Computed values

HSE06+D3(BJ) predicts that Hf3Ta2S5Se5 (#156) has a density of states within about 0.4 eV of the Fermi level of 0.256 states/eV per atom. LDA gives VB (#11) a density of states within about 0.4 eV of the Fermi level of 0.332 states/eV per atom. r²SCAN gives neutral F_{i} in Rb2NaRuF6 (#225) (30-atom supercell) a density of states within about 0.4 eV of the Fermi level of 0.154 states/eV per atom, a spin polarisation near the Fermi level of -54.17 %, a net spin moment of the cell of 2 μB and a largest spin moment on one atom of 0.711 μB. r²SCAN gives Cu_{Au} (8-fold site) in Ba3Au8Sn3 (#12) (x_Cu = 6.25%) a density of states within about 0.4 eV of the Fermi level of 0.394 states/eV per atom. HSE gives neutral V_{Se} (site 2 of 3) in CoCr2SSe3 (#1) (28-atom supercell) a density of states within about 0.4 eV of the Fermi level of 0.130 states/eV per atom, a spin polarisation near the Fermi level of -27.79 %, a net spin moment of the cell of 2.165 μB and a largest spin moment on one atom of 2.967 μB. GGA-PBEsol gives ordered Hf1.5Zr0.5Pd (#99) a density of states within about 0.4 eV of the Fermi level of 0.663 states/eV per atom. r²SCAN gives neutral Mo_{Ta} (next to 2 Mo and 6 W) in Ta3W3Mo2 (#2) (32-atom supercell) a density of states within about 0.4 eV of the Fermi level of 0.469 states/eV per atom. optPBE-vdW predicts that a neutral Si-on-C antisite (site 2 of 4) in Ti3Ta4SiC4 (P3m1) (48-atom cell) has a density of states within about 0.4 eV of the Fermi level of 0.496 states/eV per atom. r²SCAN+rVV10 gives Mn_{Mg} (next to 10 Al and 2 Mg) in Mg3Al13 (#38) (sublattice concentration 1/6) a density of states within about 0.4 eV of the Fermi level of 0.349 states/eV per atom, a spin polarisation near the Fermi level of -2.85 %, a net spin moment of the cell of 3.372 μB and a largest spin moment on one atom of 3.640 μB. optPBE-vdW gives Sr9YAg4Zn2 (#8) (far configuration) a density of states within about 0.4 eV of the Fermi level of 0.894 states/eV per atom. r²SCAN gives ordered LaIn0.2Al0.8 (#123) a density of states within about 0.4 eV of the Fermi level of 0.463 states/eV per atom. HSE predicts that neutral Ge_{Rh} in BaPdRhGe2 (#119) (25-atom supercell) has a density of states within about 0.4 eV of the Fermi level of 0.411 states/eV per atom. GGA-PBEsol gives neutral Co_{W} in WCo2Ga (#123) (32-atom supercell) a density of states within about 0.4 eV of the Fermi level of 0.744 states/eV per atom. r²SCAN+D3(BJ)-ATM predicts that ordered Ag3Ga0.5Al0.5 (#123) has a density of states within about 0.4 eV of the Fermi level of 0.277 states/eV per atom. HSE12s predicts that Cs2Cu2CrTe4 (#12) has a density of states within about 0.4 eV of the Fermi level of 0.294 states/eV per atom, a spin polarisation near the Fermi level of 14.81 % and a largest spin moment on one atom of 3.576 μB. GGA-PBEsol gives neutral V_{Mg} (next to 12 Mg) in Mg14NbBi (#187) (48-atom supercell) a density of states within about 0.4 eV of the Fermi level of 0.492 states/eV per atom. rev-vdW-DF2 gives Cd_{Mg} in Mg2TaPd9 (#123) (sublattice concentration 1/8) a density of states within about 0.4 eV of the Fermi level of 0.702 states/eV per atom. LDA predicts that neutral Ag_{i} in Ag4Zn2Al (#65) (28-atom supercell) (remark: doubtful: the cells may differ in a second way, such as a distortion that only some of them made, so their differences needn't come from the stated change) has a density of states within about 0.4 eV of the Fermi level of 0.256 states/eV per atom. r²SCAN gives Cu_{Ni} in Tb2NiAs2 (#194) (sublattice concentration 1/6) a density of states within about 0.4 eV of the Fermi level of 0.766 states/eV per atom, a spin polarisation near the Fermi level of -59.86 %, a net spin moment of the cell of 72.8 μB and a largest spin moment on one atom of 5.995 μB. HSE predicts that neutral V_{Al} (site 1 of 3) in Ba2Ag3ZnAl4 (#115) (30-atom supercell) has a density of states within about 0.4 eV of the Fermi level of 0.504 states/eV per atom. HSE predicts that Ge substituting for Ga in HfTaGaC (P-3m1) (1 in 8) has a density of states within about 0.4 eV of the Fermi level of 0.257 states/eV per atom. HSE gives Tl_{Al} in Pt4Pd3Al (#12) (sublattice concentration 1/4) a density of states within about 0.4 eV of the Fermi level of 0.749 states/eV per atom. HSE gives neutral Pt_{i} in Pt2AgGa (#123) (32-atom supercell) a density of states within about 0.4 eV of the Fermi level of 0.217 states/eV per atom. HSE predicts that neutral V_{Pd} (site 1 of 2) in Pd6CuGa (#123) (32-atom supercell) has a density of states within about 0.4 eV of the Fermi level of 0.628 states/eV per atom. HSEsol predicts that Mg_{In} (4-fold site) in Ni3In7 (#229) (sublattice concentration 1/28) has a density of states within about 0.4 eV of the Fermi level of 0.225 states/eV per atom. GGA-PBEsol predicts that vanadium on the chromium site in Ti2CrIr2CoGa2 (#115) (sublattice concentration 1/4) (remark: doubtful) has a density of states within about 0.4 eV of the Fermi level of 0.476 states/eV per atom, a spin polarisation near the Fermi level of 48.12 %, a net spin moment of the cell of 1.192 μB and a largest spin moment on one atom of 2.156 μB. GGA-PBEsol gives Ga_{Si} in FeCoSi (#62) (x_Ga = 12.5%) a density of states within about 0.4 eV of the Fermi level of 1.055 states/eV per atom, a spin polarisation near the Fermi level of -32.81 %, a net spin moment of the cell of 17.18 μB and a largest spin moment on one atom of 2.075 μB. GGA-PBEsol predicts that Bi_{Sn} in Hf6MnSn2 (#189) (sublattice concentration 1/6) has a density of states within about 0.4 eV of the Fermi level of 0.888 states/eV per atom. r²SCAN+SOC gives Mo3Co3Al2 (#155) a density of states within about 0.4 eV of the Fermi level of 0.851 states/eV per atom. r²SCAN predicts that neutral Nb_{Al} in Nb2V3Al (#166) (24-atom supercell) has a density of states within about 0.4 eV of the Fermi level of 0.999 states/eV per atom. GGA-PBEsol predicts that neutral V_{P} in ordered CaCuP0.5As0.5 (#187) (24-atom supercell) (remark: doubtful) has a density of states within about 0.4 eV of the Fermi level of 0.294 states/eV per atom. GGA-PBEsol predicts that a neutral Ir-on-V antisite in VWIr2 (P4/mmm) (32-atom cell) has a density of states within about 0.4 eV of the Fermi level of 0.722 states/eV per atom.